DFT results

At the r2SCAN+rVV10//rev-vdW-DF2 level, the reaction Nb(N(CH3)2)5(g) + 4 SiH3Cl(g) → NbSi2(s) + 5 CH3NCH2(g) + 2 SiCl2(g) + 17/2 H2(g) (remark: this method missed its lab check, putting depositions too far uphill) shows a reaction energy from total electronic energies of 8.63 eV, a ΔG_rxn (200 °C, each gas at 1 bar) of 0.61 eV, a ΔG_rxn (300 °C, each gas at 1 bar) of -0.82 eV and a ΔG_rxn (400 °C, each gas at 1 bar) of -2.27 eV.

According to r2SCAN+rVV10//rev-vdW-DF2, the reaction Ni(PF3)4(g) + SiCl4(g) + 2 H2(g) → NiSi(s) + 4 PF3(g) + 4 HCl(g) (remark: this method missed its lab check, putting depositions too far uphill) has a reaction energy from total electronic energies of 4.82 eV, a ΔG_rxn (200 °C, each gas at 1 bar) of 1.52 eV, a ΔG_rxn (300 °C, each gas at 1 bar) of 0.89 eV and a ΔG_rxn (400 °C, each gas at 1 bar) of 0.27 eV.

According to optB88-vdW//rev-vdW-DF2, the reaction 3 IrCp(CO)2(g) + 10 SiH3Cl(g) → Ir3Si5(s) + 3 CpH(g) + 5 SiCl2(g) + 6 CO(g) + 27/2 H2(g) (remark: this method missed its lab check, putting depositions too far uphill) has a reaction energy from total electronic energies of 4.78 eV, a ΔG_rxn (200 °C, each gas at 1 bar) of -4.60 eV, a ΔG_rxn (300 °C, each gas at 1 bar) of -6.37 eV and a ΔG_rxn (400 °C, each gas at 1 bar) of -8.15 eV.

According to r2SCAN+rVV10//rev-vdW-DF2, the reaction Rh(acac)3(g) + 3/2 SiH4(g) → Rh(s) + 3/2 SiH3OC(CH3)(CHC(CH3)(O))(g) + 3/2 Hacac(g) (Hacac: acetylacetone (enol), acac: acetylacetonate) (remark: this method missed its lab check, putting depositions too far uphill) has a reaction energy from total electronic energies of -0.86 eV, a ΔG_rxn (200 °C, each gas at 1 bar) of -1.53 eV, a ΔG_rxn (300 °C, each gas at 1 bar) of -1.68 eV and a ΔG_rxn (400 °C, each gas at 1 bar) of -1.83 eV.

According to optB88-vdW//rev-vdW-DF2, the reaction Ru(acac)3(g) + 15/2 H2(g) → Ru(s) + 6 CO(g) + 9 CH4(g) (acac: acetylacetonate) (remark: this method missed its lab check, putting depositions too far uphill) has a reaction energy from total electronic energies of -0.63 eV, a ΔG_rxn (200 °C, each gas at 1 bar) of -5.65 eV, a ΔG_rxn (300 °C, each gas at 1 bar) of -6.77 eV and a ΔG_rxn (400 °C, each gas at 1 bar) of -7.85 eV.

According to rev-vdW-DF2, the reaction 1/3 Rh(s) + HI(g) → 1/3 RhI3(s) + 1/2 H2(g) (remark: not checked against measurements) has a reaction energy from total electronic energies of -0.74 eV, a ΔG_rxn (200 °C, each gas at 1 bar) of -0.26 eV, a ΔG_rxn (300 °C, each gas at 1 bar) of -0.17 eV and a ΔG_rxn (400 °C, each gas at 1 bar) of -0.08 eV.

According to RPBE//rev-vdW-DF2, the reaction Co(EtCp)2(g) + 2 SiH3CH3(g) → CoSi2(s) + 2 cyclo[C(CHCH3)CHCHCHCH](g) + C2H4(g) + 5 H2(g) (remark: this method missed its lab check, putting depositions too far uphill) has a reaction energy from total electronic energies of 2.03 eV, a ΔG_rxn (200 °C, each gas at 1 bar) of -1.51 eV, a ΔG_rxn (300 °C, each gas at 1 bar) of -2.12 eV and a ΔG_rxn (400 °C, each gas at 1 bar) of -2.74 eV.

According to rev-vdW-DF2, the reaction Ir(C2H4)2(acac)(g) + AlH3(N(CH3)3)(g) → Ir(s) + AlH2(acac)(g) + N(CH3)3(g) + 2 C2H4(g) + 1/2 H2(g) (acac: acetylacetonate) (remark: this method missed its lab check, putting depositions too far uphill) has a reaction energy from total electronic energies of -1.55 eV, a ΔG_rxn (200 °C, each gas at 1 bar) of -3.54 eV, a ΔG_rxn (300 °C, each gas at 1 bar) of -3.92 eV and a ΔG_rxn (400 °C, each gas at 1 bar) of -4.29 eV.

According to rev-vdW-DF2, the reaction CoCp2(g) + AlI3(g) + 5 H2(g) → CoAl(s) + 2 CH3CHCH2(g) + 2 C2H4(g) + 3/2 I2(g) (remark: this method missed its lab check, putting depositions too far uphill) has a reaction energy from total electronic energies of -0.49 eV, a ΔG_rxn (200 °C, each gas at 1 bar) of 0.69 eV, a ΔG_rxn (300 °C, each gas at 1 bar) of 0.77 eV and a ΔG_rxn (400 °C, each gas at 1 bar) of 0.87 eV.

According to RPBE//rev-vdW-DF2, the reaction Ni(PF3)4(g) + 1/2 [Al(N(CH3)2)3]2(g) → NiAl(s) + 4 PF3(g) + 3 CH3NCH2(g) + 3/2 H2(g) (remark: this method missed its lab check, putting depositions too far uphill) has a reaction energy from total electronic energies of 4.11 eV, a ΔG_rxn (200 °C, each gas at 1 bar) of -1.96 eV, a ΔG_rxn (300 °C, each gas at 1 bar) of -3.05 eV and a ΔG_rxn (400 °C, each gas at 1 bar) of -4.13 eV.

At the optB88-vdW//rev-vdW-DF2 level, the reaction Ni(PF3)4(g) + Si2Cl6(g) + 3 H2(g) → NiSi2(s) + 4 PF3(g) + 6 HCl(g) (remark: this method missed its lab check, putting depositions too far uphill) shows a reaction energy from total electronic energies of 5.69 eV, a ΔG_rxn (200 °C, each gas at 1 bar) of 1.73 eV, a ΔG_rxn (300 °C, each gas at 1 bar) of 0.96 eV and a ΔG_rxn (400 °C, each gas at 1 bar) of 0.21 eV.

At the r2SCAN+rVV10//rev-vdW-DF2 level, the reaction 1/4 TiSi2(s) + Ti(CH3)Cl3(g) → 1/2 SiC(s) + 1/2 TiC(s) + 3/4 TiCl4(g) + 3/2 H2(g) (remark: this method missed its lab check, putting depositions too far uphill) shows a reaction energy from total electronic energies of -0.39 eV, a ΔG_rxn (200 °C, each gas at 1 bar) of -1.12 eV, a ΔG_rxn (300 °C, each gas at 1 bar) of -1.22 eV and a ΔG_rxn (400 °C, each gas at 1 bar) of -1.32 eV.

At the r2SCAN+rVV10//rev-vdW-DF2 level, the reaction Ti(C6H6)2(g) + 1/2 [Al(N(CH3)2)3]2(g) + 33/2 H2(g) → TiAl(s) + 3 CH3NCH2(g) + 12 CH4(g) (remark: this method missed its lab check, putting depositions too far uphill) shows a reaction energy from total electronic energies of -9.42 eV, a ΔG_rxn (200 °C, each gas at 1 bar) of -6.92 eV, a ΔG_rxn (300 °C, each gas at 1 bar) of -6.86 eV and a ΔG_rxn (400 °C, each gas at 1 bar) of -6.74 eV.

According to RPBE//rev-vdW-DF2, the reaction Pt(acac)2(g) + 1/3 Si3H8(g) → PtSi(s) + 2 CH3C(O)CHCCH2(g) + 1/3 H2(g) + 2 H2O(g) (acac: acetylacetonate) (remark: this method missed its lab check, putting depositions too far uphill) has a reaction energy from total electronic energies of 0.40 eV, a ΔG_rxn (200 °C, each gas at 1 bar) of -2.20 eV, a ΔG_rxn (300 °C, each gas at 1 bar) of -2.71 eV and a ΔG_rxn (400 °C, each gas at 1 bar) of -3.21 eV.

According to rev-vdW-DF2, the reaction 3/2 Mo(s) + MoOCl4(g) → 2 MoCl2(s) + 1/2 MoO2(s) (remark: this method missed its lab check, putting depositions too far uphill) has a reaction energy from total electronic energies of -2.94 eV, a ΔG_rxn (200 °C, each gas at 1 bar) of -1.76 eV, a ΔG_rxn (300 °C, each gas at 1 bar) of -1.53 eV and a ΔG_rxn (400 °C, each gas at 1 bar) of -1.30 eV.

According to RPBE//rev-vdW-DF2, the reaction 3 Al(CH3)3(g) + TiI4(g) → Al3Ti(s) + 5/2 C2H6(g) + 4 CH3I(g) (remark: this method missed its lab check, putting depositions too far uphill) has a reaction energy from total electronic energies of 1.49 eV, a ΔG_rxn (200 °C, each gas at 1 bar) of 1.17 eV, a ΔG_rxn (300 °C, each gas at 1 bar) of 1.06 eV and a ΔG_rxn (400 °C, each gas at 1 bar) of 0.97 eV.